Computed values

| Crystal | Symmetry | System | Method | Remark | Isotropic hyperfine coupling constant a_iso of ⁴³Ca [MHz] | Anisotropic ⁴³Ca hyperfine constant b (A∥ = a + 2b) [MHz] |
|---|---|---|---|---|---|---|
| wurtzite AlN | - | (Mg_{Al} + Ca_{Al}) complex, charge +1, spin 3/2, about Cs symmetry, nucleus: Ca with 5 N at 2.20 to 2.75 Å, part of the defect, 2.2 Å from the atom with the most spin | HSE06 | a state with opposed spins is lower; the ground state is unsure; the isotropic part lacks core polarization | -27.9 | 2.54 |
| β-Ga2O3 | C2/m, No. 12 | (Hf_{Ga} + Ca_{Ga}) complex, charge +1, spin 1/2, on the Ga site with 6 O at a mean 2.00 Å and the Ga site with 6 O at a mean 2.00 Å, about C1 symmetry, nucleus: Ca with 6 O at 2.15 to 2.31 Å, part of the defect, 2.29 Å from the atom with the most spin | DD-PBE0 on HSE06 geometries | the isotropic part lacks core polarization | 2.29 | -0.44 |
| wurtzite GaN | P63mc, No. 186 | (Ca_{Ga} + As_{N}) complex, charge 0, spin 1/2, about C3v symmetry, nucleus: Ca with 4 N at 2.19 to 2.50 Å and 1 As at 2.63 Å, part of the defect, 2.63 Å from the atom with the most spin | DD-PBE0 on HSE06 geometries | the isotropic part lacks core polarization | -19.4 | -5.71 |
| bixbyite Y2O3 | - | (N_{O} + Ca_{Y}) complex, charge +2, spin 1, on the Y site with 6 O at a mean 2.28 Å, about C1 symmetry, nucleus: Ca with 5 O at 2.22 to 2.39 Å and 1 N at 2.45 Å, part of the defect, 2.45 Å from the atom with the most spin | HSE06 | the isotropic part lacks core polarization | 2.08 | -0.79 |
| alpha-Al2O3 | R-3c, No. 167 | (La_{Al} + Ca_{Al}) complex, charge 0, spin 1/2, about C1 symmetry, nucleus: Ca with 6 O at 2.03 to 2.47 Å, part of the defect, 2.47 Å from the atom with the most spin | PBEsol on HSE06 geometries | the isotropic part lacks core polarization | 2.46 | -0.43 |